Calculated properties

ordered Sn0.25Ge0.75 (space group R3m), (0001) biaxial strain, ε = -1%
functional: GGA-PBEsol
lattice constant a: 4.129 Å
lattice parameter c: 20.58 Å
ρ: 5.519 g/cm3
average nearest-neighbor distance: 2.497 Å
minimum first-shell coordination distance d_min of Ge: 2.451 Å
d_max from Ge to its first coordination shell: 2.645 Å

CsRbMnH6 (space group F-43m)
functional: GGA-PBEsol
formation energy: -0.11 eV atom⁻¹